Relaxed structures from a DFT study of a W vacancy near the interface of amorphous Al2O3 on monolayer WSe2

They can include metastable forms and reference structures, such as a clean host or a free molecule. Learned potentials proposed many of the starting structures, and made any amorphous part.

A periodic cell (Al64H8O100Se32W15, charge -3, net moment 3 μB), relaxed in HSE06+D3(BJ):
219
Lattice="13.1978 0 0 0 11.4296 0 0 0 19.3007" pbc="T T T"
Se 7.426 0.88 1.614
Se 2.415 3.643 1.643
Se 5.738 3.625 1.634
Se 4.082 6.454 1.607
Se 7.36 6.549 1.627
Se 5.783 9.453 1.59
Se 9.085 9.46 1.603
Se 0.762 0.846 1.686
Se 4.059 0.781 1.669
Se 10.695 0.896 1.719
Se 9.03 3.738 1.697
Se 12.315 3.772 1.73
Se 0.819 6.603 1.726
Se 10.7 6.605 1.728
Se 12.329 9.467 1.66
Se 2.476 9.392 1.793
W 7.42 8.507 3.212
W 4.074 2.709 3.299
W 7.401 2.739 3.323
W 0.763 2.751 3.341
W 2.474 5.517 3.302
W 5.709 5.528 3.261
W 9.013 5.639 3.325
W 10.683 8.527 3.322
W 2.366 11.338 3.344
W 5.811 11.341 3.263
W 9.011 11.329 3.3
W 10.669 2.816 3.364
W 12.341 5.65 3.37
W 0.728 8.546 3.354
W 12.339 11.334 3.352
Se 5.669 9.377 4.804
Se 4.109 0.79 4.931
Se 4.084 6.526 4.879
Se 0.864 6.586 4.942
Se 7.306 6.611 4.891
Se 8.984 9.414 4.924
Se 7.382 0.842 4.971
Se 0.767 0.881 5.004
Se 10.647 0.86 4.954
Se 2.446 3.653 4.983
Se 5.717 3.67 4.957
Se 12.341 3.746 5.013
Se 8.996 3.752 4.997
Se 10.66 6.617 4.983
Se 2.39 9.463 5.024
Se 12.292 9.452 5.019
H 6.738 9.622 6.729
H 1.687 10.338 6.935
H 1.371 7.396 7.033
Al 10.54 0.463 7.426
H 9.461 6.307 7.471
O 6.871 9.588 7.714
O 9.732 10.306 7.733
O 12.26 0.592 7.764
O 1.462 10.519 7.878
O 1.324 2.288 7.973
O 9.418 5.487 7.961
O 1.312 7.575 7.989
O 9.12 1.155 8.092
O 6.815 6.035 8.13
O 4.211 7.532 8.125
O 11.656 3.31 8.333
O 7.005 3.384 8.271
O 12.145 9.006 8.34
Al 8.056 10.948 8.35
O 4.254 1.942 8.391
O 12.001 6.063 8.354
O 6.719 0.682 8.488
Al 12.895 2.18 8.489
O 4.312 4.745 8.519
Al 5.334 8.95 8.457
Al 5.319 3.328 8.649
O 4.267 10.341 8.643
Al 12.85 7.437 8.724
Al 12.987 10.588 8.676
Al 10.897 4.79 8.789
Al 7.914 4.905 8.784
Al 5.33 6.3 8.84
Al 5.078 0.461 8.996
Al 8.128 2.233 9.002
Al 2.715 7.336 9.033
Al 2.574 2.017 9.061
Al 10.602 9.562 9.066
O 9.239 3.647 9.448
Al 2.457 10.298 9.362
O 5.985 8.043 9.777
O 11.497 10.899 9.838
O 2.296 5.869 9.892
O 9.835 8.284 9.909
O 2.702 0.502 10.021
O 0.771 10.117 10.101
O 8.37 10.493 10.078
Al 3.576 4.617 10.188
O 2.894 8.681 10.196
O 13.106 1.745 10.262
O 2.448 3.192 10.43
O 5.259 3.396 10.489
O 0.082 7.433 10.483
O 10.599 5.472 10.634
O 4.915 5.936 10.609
O 5.091 0.653 10.743
O 7.789 1.769 10.663
O 7.588 4.978 10.656
Al 9.213 4.337 11.134
Al 0.968 5.979 11.119
Al 8.527 8.954 11.081
Al 11.934 0.663 11.152
O 0.016 4.456 11.263
Al 10.672 7.248 11.277
Al 8.569 0.278 11.432
Al 5.737 7.655 11.441
Al 13.152 9.232 11.399
Al 6.185 1.806 11.509
Al 0.867 2.803 11.481
Al 6.003 4.742 11.54
Al 3.499 0.625 11.658
O 10.231 0.899 11.686
O 11.473 8.797 11.829
O 9.029 7.424 11.918
Al 2.98 8.706 11.976
O 6.884 8.923 11.99
O 10.393 3.442 12.136
Al 11.666 4.7 12.163
O 12.611 10.814 12.313
O 3.6 10.372 12.394
O 7.066 0.42 12.531
O 1.954 6.17 12.499
O 1.308 8.858 12.548
O 9.062 10.062 12.47
O 1.843 0.976 12.554
O 6.561 3.268 12.609
O 6.408 6.347 12.596
O 4.356 7.788 12.572
O 12.523 1.829 12.679
O 11.589 6.43 12.666
O 4.249 1.889 12.8
O 1.746 3.431 13.045
O 4.479 4.753 12.969
Al 8.07 6.718 13.119
Al 10.822 9.982 13.096
Al 10.578 1.9 13.221
O 8.709 5.099 13.165
Al 0.301 0.498 13.489
Al 7.39 9.64 13.559
Al 2.59 5.074 13.696
Al 4.953 6.456 13.737
O 8.697 2.197 13.768
Al 7.897 3.748 13.847
O 12.169 4.261 13.819
Al 2.697 1.949 13.882
Al 5.153 3.194 13.868
O 10.766 0.057 14.072
Al 7.495 0.983 14.125
Al 3.928 10.39 14.125
Al 11.759 7.065 14.282
O 7.887 8.018 14.306
Al 1.163 8.968 14.282
Al 0.434 3.521 14.351
O 10.925 8.676 14.411
O 5.555 9.971 14.601
O 0.488 10.544 14.714
O 6.499 4.271 14.818
O 3.534 6.176 14.781
O 2.867 9.105 14.821
O 7.921 10.852 14.762
O 3.307 0.46 14.861
O 6.114 1.781 14.89
O 0.932 1.855 14.857
O 3.632 3.207 14.916
O 0.172 7.65 14.918
O 10.95 2.309 14.974
O 1.377 4.869 15.014
Al 11.182 4.051 15.323
O 5.81 6.952 15.364
O 11.074 5.939 15.479
Al 10.631 0.647 15.741
O 9.409 4.162 15.936
Al 7.534 7.631 16.033
Al 10.545 8.932 16.15
O 12.768 3.601 16.23
Al 4.384 6.43 16.279
O 8.933 1.19 16.381
Al 5.748 10.141 16.374
O 12.249 0.532 16.529
Al 6.587 4.677 16.512
O 9.379 7.694 16.533
Al 0.193 10.581 16.531
Al 8.219 10.898 16.517
Al 3.202 0.52 16.63
Al 3.021 8.969 16.641
O 9.91 10.47 16.556
Al 6.069 1.754 16.662
Al 0.305 1.873 16.68
Al 3.595 3.47 16.675
Al 0.866 4.79 16.69
Al 9.606 5.915 16.651
O 7.713 5.974 16.779
Al 0.183 7.8 16.75
O 7.163 9.209 16.768
O 4.813 4.79 16.932
O 12.145 9.06 16.89
O 4.056 10.394 16.935
O 6.581 0.144 17.042
Al 8.954 2.806 17.009
O 1.334 9.17 16.96
O 1.505 0.493 17.071
O 4.323 1.873 17.119
O 7.133 3.095 17.212
O 1.978 3.537 17.275
O 3.773 7.62 17.288
O 0.497 6.281 17.415
O 10.221 2.794 18.202
O 10.293 5.395 18.156
O 12.782 2.153 18.402
H 11.787 2.324 18.363
H 10.366 3.744 18.426
H 10.493 6.005 18.868
H 13.151 2.774 19.041

A periodic cell (Al64H8O100Se32W15, charge -4, net moment 2 μB), relaxed in HSE06+D3(BJ):
219
Lattice="13.1978 0 0 0 11.4296 0 0 0 19.3007" pbc="T T T"
Se 7.415 0.912 1.608
Se 2.417 3.655 1.636
Se 4.087 6.502 1.629
Se 7.397 6.555 1.607
Se 5.722 9.455 1.648
Se 9.026 9.465 1.631
Se 12.288 9.505 1.639
Se 4.065 0.792 1.683
Se 0.741 0.881 1.681
Se 10.674 0.92 1.72
Se 5.735 3.681 1.659
Se 9.025 3.76 1.712
Se 12.312 3.807 1.726
Se 0.848 6.64 1.748
Se 10.709 6.637 1.739
Se 2.402 9.453 1.765
W 7.384 8.442 3.241
W 4.064 2.73 3.302
W 0.754 2.784 3.341
W 7.389 2.755 3.331
W 2.524 5.519 3.301
W 5.78 5.607 3.276
W 9.019 5.667 3.336
W 0.674 8.611 3.349
W 10.67 8.566 3.324
W 5.835 11.342 3.267
W 2.334 11.38 3.339
W 8.983 11.364 3.302
W 12.319 11.358 3.347
W 10.673 2.843 3.365
W 12.353 5.678 3.373
Se 5.658 9.392 4.832
Se 4.107 0.797 4.92
Se 10.635 0.88 4.944
Se 5.711 3.715 4.948
Se 0.898 6.63 4.919
Se 4.09 6.573 4.865
Se 8.95 9.429 4.912
Se 0.744 0.914 5.003
Se 7.372 0.869 4.989
Se 2.445 3.668 4.991
Se 8.998 3.767 4.996
Se 12.341 3.78 5.015
Se 7.351 6.608 4.951
Se 10.675 6.651 4.982
Se 2.366 9.501 5.007
Se 12.258 9.495 5.037
H 6.713 9.63 6.704
H 1.687 10.342 6.93
H 1.398 7.368 7.018
Al 10.541 0.413 7.362
H 9.461 6.316 7.437
O 6.876 9.591 7.698
O 9.754 10.26 7.736
O 12.244 0.587 7.784
O 9.444 5.502 7.943
O 1.471 10.522 7.883
O 9.116 1.097 8.04
O 1.332 2.269 7.988
O 1.351 7.574 7.976
O 4.235 7.529 8.136
O 6.982 3.362 8.223
O 6.837 6.012 8.152
O 11.712 3.345 8.344
O 12.045 6.104 8.297
Al 8.075 10.908 8.322
O 4.261 1.936 8.395
O 12.169 9.013 8.354
O 6.742 0.679 8.502
Al 12.901 2.168 8.488
O 4.308 4.753 8.531
Al 5.353 8.949 8.45
Al 5.308 3.335 8.621
Al 10.961 4.837 8.712
Al 7.941 4.854 8.722
Al 12.897 7.458 8.71
O 4.286 10.34 8.657
Al 12.998 10.595 8.685
Al 5.348 6.296 8.84
Al 8.067 2.151 8.916
Al 5.09 0.46 9.001
Al 2.737 7.33 9.034
Al 2.585 2.011 9.068
Al 10.622 9.547 9.079
O 9.234 3.564 9.298
Al 2.467 10.296 9.361
O 6.015 8.045 9.775
O 2.324 5.87 9.915
O 9.834 8.271 9.911
O 11.508 10.879 9.865
O 2.717 0.497 10.028
O 0.784 10.118 10.112
O 8.368 10.483 10.067
Al 3.601 4.615 10.212
O 2.906 8.679 10.196
O 13.107 1.737 10.269
O 2.465 3.189 10.439
O 5.293 3.395 10.478
O 0.107 7.426 10.474
O 7.817 1.787 10.636
O 10.61 5.426 10.572
O 4.962 5.929 10.609
O 5.106 0.669 10.746
O 7.667 4.906 10.663
Al 9.276 4.183 10.944
Al 0.974 5.971 11.121
Al 8.516 8.946 11.081
Al 11.934 0.655 11.162
O 0.011 4.449 11.264
Al 10.643 7.224 11.265
Al 8.575 0.273 11.412
Al 5.754 7.649 11.439
Al 13.152 9.222 11.395
Al 6.214 1.83 11.485
Al 0.872 2.798 11.478
Al 6.06 4.737 11.525
Al 3.509 0.629 11.663
O 10.226 0.911 11.681
O 11.475 8.77 11.824
O 9.002 7.401 11.91
Al 2.99 8.708 11.976
O 6.875 8.938 11.994
O 10.34 3.453 12.139
Al 11.647 4.687 12.153
O 12.6 10.799 12.324
O 3.61 10.374 12.396
O 7.08 0.441 12.511
O 1.941 6.158 12.512
O 1.315 8.855 12.545
O 9.068 10.06 12.455
O 1.834 0.971 12.551
O 6.577 3.281 12.615
O 6.434 6.335 12.59
O 11.558 6.408 12.647
O 4.363 7.773 12.561
O 12.501 1.817 12.68
O 4.234 1.895 12.804
O 1.731 3.423 13.046
O 4.472 4.746 12.956
Al 10.822 9.966 13.091
Al 10.56 1.884 13.234
Al 8.082 6.74 13.176
Al 0.292 0.493 13.495
O 8.734 5.202 13.507
Al 7.368 9.658 13.566
Al 2.584 5.061 13.704
Al 4.957 6.435 13.725
O 8.687 2.217 13.794
O 12.145 4.245 13.809
Al 2.683 1.947 13.884
Al 5.144 3.191 13.869
Al 7.892 3.78 13.885
O 10.751 0.047 14.068
Al 7.483 0.999 14.114
Al 3.922 10.393 14.131
Al 11.743 7.041 14.272
O 7.871 8.069 14.317
Al 1.158 8.958 14.28
Al 0.414 3.514 14.354
O 10.914 8.655 14.399
O 5.553 9.979 14.6
O 0.482 10.535 14.712
O 6.45 4.233 14.845
O 3.536 6.165 14.775
O 2.865 9.1 14.813
O 7.914 10.876 14.757
O 3.294 0.46 14.861
O 0.919 1.846 14.853
O 6.091 1.76 14.887
O 3.614 3.211 14.912
O 0.159 7.638 14.9
O 10.945 2.297 14.971
O 1.361 4.861 15.013
Al 11.163 4.042 15.33
O 5.813 6.94 15.346
O 11.086 5.927 15.493
Al 10.625 0.636 15.744
O 9.435 4.134 16.017
Al 7.533 7.623 16.034
Al 10.536 8.911 16.139
O 12.757 3.589 16.219
Al 4.389 6.424 16.27
O 8.949 1.181 16.425
Al 5.743 10.135 16.38
O 12.245 0.523 16.525
Al 6.575 4.66 16.532
O 9.37 7.674 16.521
O 9.902 10.451 16.533
Al 0.185 10.57 16.53
Al 8.215 10.897 16.517
Al 3.193 0.517 16.634
Al 3.015 8.964 16.638
Al 6.061 1.747 16.661
Al 0.302 1.869 16.691
Al 3.584 3.464 16.676
Al 0.852 4.774 16.69
Al 9.601 5.895 16.665
Al 0.172 7.785 16.737
O 7.699 5.962 16.783
O 7.159 9.204 16.766
O 4.796 4.786 16.941
O 12.137 9.048 16.875
O 1.325 9.155 16.94
O 4.048 10.391 16.926
O 6.576 0.138 17.041
O 1.497 0.48 17.068
O 4.314 1.87 17.113
Al 8.957 2.79 17.076
O 7.127 3.079 17.226
O 1.957 3.505 17.256
O 3.789 7.624 17.271
O 0.504 6.273 17.404
O 10.29 5.411 18.179
O 10.229 2.788 18.263
O 12.772 2.155 18.397
H 11.775 2.331 18.384
H 10.369 3.74 18.476
H 10.452 6.018 18.905
H 13.158 2.706 19.089

A periodic cell (Al64H8O100Se32W15, charge -4), relaxed in HSE06+D3(BJ):
219
Lattice="13.1978 0 0 0 11.4296 0 0 0 19.3007" pbc="T T T"
Se 4.093 6.382 1.542
Se 2.393 3.634 1.645
Se 7.391 6.56 1.619
Se 5.741 9.449 1.636
Se 9.025 9.456 1.645
Se 4.048 0.8 1.673
Se 0.748 0.856 1.72
Se 7.381 0.868 1.651
Se 10.666 0.912 1.743
Se 5.737 3.628 1.653
Se 9.009 3.742 1.723
Se 12.297 3.802 1.741
Se 12.278 9.493 1.673
Se 10.696 6.623 1.756
Se 0.838 6.656 1.755
Se 2.478 9.397 1.929
W 5.759 5.558 3.248
W 7.377 8.454 3.25
W 4.052 2.711 3.309
W 7.381 2.733 3.347
W 2.511 5.507 3.29
W 9.004 5.65 3.346
W 10.657 8.547 3.345
W 8.981 11.338 3.324
W 5.739 11.357 3.297
W 0.731 2.774 3.354
W 10.659 2.84 3.382
W 12.348 5.677 3.385
W 0.697 8.629 3.374
W 12.308 11.347 3.374
W 2.382 11.397 3.388
Se 4.088 6.622 4.734
Se 0.9 6.636 4.93
Se 7.319 6.6 4.938
Se 5.659 9.391 4.87
Se 8.94 9.412 4.935
Se 4.104 0.837 4.982
Se 7.345 0.84 4.99
Se 0.737 0.914 5.021
Se 10.623 0.878 4.965
Se 2.426 3.67 4.987
Se 5.701 3.7 4.954
Se 8.98 3.756 5.014
Se 12.329 3.779 5.029
Se 10.659 6.631 4.996
Se 2.329 9.537 5.078
Se 12.245 9.48 5.054
H 6.706 9.645 6.719
H 1.393 7.394 7.038
H 1.666 10.366 6.961
Al 10.532 0.425 7.383
H 9.451 6.325 7.457
O 6.869 9.602 7.718
O 12.233 0.601 7.809
O 9.747 10.27 7.755
O 1.457 10.549 7.916
O 1.325 2.287 8.011
O 9.436 5.511 7.963
O 1.343 7.59 7.997
O 9.105 1.107 8.057
O 4.226 7.535 8.145
O 6.974 3.372 8.244
O 6.83 6.022 8.172
O 12.037 6.12 8.314
Al 8.066 10.917 8.341
O 4.253 1.947 8.418
O 11.707 3.36 8.367
O 12.163 9.028 8.376
O 6.733 0.689 8.526
Al 12.894 2.181 8.51
O 4.303 4.765 8.548
Al 5.344 8.96 8.462
Al 5.3 3.346 8.642
Al 7.934 4.862 8.743
Al 10.956 4.851 8.732
Al 12.889 7.473 8.732
O 4.277 10.35 8.676
Al 12.988 10.611 8.716
Al 8.058 2.16 8.937
Al 5.344 6.311 8.864
Al 5.081 0.47 9.023
Al 2.577 2.022 9.09
Al 2.731 7.341 9.052
Al 10.614 9.559 9.099
O 9.226 3.572 9.318
Al 2.458 10.307 9.386
O 5.997 8.052 9.792
O 2.317 5.881 9.932
O 9.83 8.28 9.932
O 11.5 10.889 9.891
O 2.711 0.509 10.052
O 0.777 10.127 10.14
O 8.365 10.492 10.086
Al 3.595 4.626 10.231
O 2.901 8.688 10.215
O 13.101 1.745 10.291
O 2.459 3.2 10.461
O 5.285 3.406 10.498
O 0.099 7.435 10.495
O 10.605 5.435 10.591
O 4.954 5.939 10.631
O 7.811 1.795 10.658
O 7.66 4.915 10.684
O 5.099 0.677 10.769
Al 9.27 4.192 10.964
Al 0.968 5.979 11.14
Al 8.513 8.955 11.101
Al 11.927 0.665 11.187
O 0.006 4.457 11.285
Al 10.639 7.232 11.285
Al 8.57 0.281 11.432
Al 13.144 9.229 11.419
Al 6.209 1.837 11.507
Al 0.868 2.807 11.5
Al 6.053 4.745 11.547
Al 5.747 7.658 11.458
Al 3.503 0.639 11.685
O 10.219 0.921 11.704
O 11.469 8.777 11.847
O 8.997 7.409 11.929
Al 2.983 8.717 11.995
O 6.87 8.946 12.011
O 10.334 3.462 12.16
Al 11.642 4.694 12.175
O 12.591 10.806 12.348
O 3.602 10.382 12.417
O 7.075 0.448 12.533
O 1.936 6.165 12.531
O 9.062 10.068 12.476
O 1.826 0.981 12.572
O 6.57 3.289 12.636
O 6.427 6.345 12.61
O 4.356 7.783 12.581
O 1.309 8.86 12.565
O 12.493 1.824 12.702
O 11.553 6.416 12.669
O 4.227 1.904 12.826
O 4.467 4.755 12.978
O 1.724 3.432 13.068
Al 10.816 9.975 13.113
Al 8.075 6.748 13.194
Al 10.552 1.892 13.256
Al 0.286 0.502 13.517
O 8.727 5.212 13.527
Al 7.363 9.666 13.584
Al 2.578 5.07 13.726
Al 4.951 6.444 13.745
O 8.681 2.226 13.814
O 12.139 4.252 13.831
Al 2.677 1.956 13.906
Al 5.138 3.2 13.891
Al 7.887 3.789 13.906
O 10.742 0.055 14.09
Al 7.478 1.007 14.137
Al 3.916 10.401 14.152
Al 11.736 7.048 14.293
O 7.865 8.077 14.336
Al 1.152 8.964 14.299
Al 0.408 3.522 14.377
O 10.909 8.664 14.421
O 5.546 9.986 14.621
O 0.478 10.542 14.733
O 3.529 6.175 14.796
O 2.858 9.108 14.834
O 7.909 10.882 14.777
O 3.288 0.468 14.882
O 6.086 1.768 14.908
O 0.914 1.853 14.874
O 3.608 3.22 14.934
O 6.445 4.241 14.866
O 0.154 7.646 14.922
O 10.939 2.304 14.993
O 1.355 4.87 15.035
Al 11.157 4.049 15.352
O 5.807 6.949 15.366
O 11.081 5.934 15.514
Al 10.618 0.644 15.766
O 9.429 4.142 16.036
Al 7.526 7.63 16.053
O 12.752 3.596 16.242
Al 10.53 8.92 16.161
Al 4.383 6.432 16.291
O 8.941 1.188 16.444
Al 5.737 10.142 16.402
O 12.24 0.53 16.544
O 9.365 7.682 16.54
Al 0.18 10.578 16.549
Al 8.208 10.903 16.539
Al 6.57 4.668 16.554
O 9.896 10.459 16.557
Al 3.188 0.525 16.654
Al 6.056 1.755 16.682
Al 0.298 1.876 16.713
Al 3.579 3.472 16.698
Al 0.846 4.781 16.713
Al 9.594 5.902 16.683
Al 3.01 8.971 16.656
O 7.693 5.97 16.802
Al 0.166 7.792 16.758
O 7.154 9.212 16.785
O 12.132 9.055 16.896
O 4.042 10.398 16.947
O 4.792 4.794 16.959
O 1.321 9.163 16.968
O 6.569 0.145 17.061
O 1.492 0.486 17.089
O 4.309 1.877 17.133
Al 8.952 2.797 17.095
O 7.123 3.086 17.247
O 1.952 3.51 17.277
O 3.782 7.632 17.291
O 0.499 6.281 17.426
O 10.286 5.416 18.195
O 10.228 2.791 18.278
O 12.774 2.152 18.42
H 11.779 2.334 18.413
H 10.368 3.743 18.493
H 10.448 6.021 18.922
H 13.17 2.679 19.125
